[r2SCAN+U] Fe₂₁NaO₃₂ (space group C2): compression modulus = 173 GPa
[r2SCAN+rVV10] PdMnSb₆ (space group Pn3̄): compression modulus = 41 GPa
[r²SCAN] TiW3 (space group Fm-3m): compression modulus = 262 GPa
[r2SCAN+U] CuSiO3 (space group Pbcm): compression modulus = 50 GPa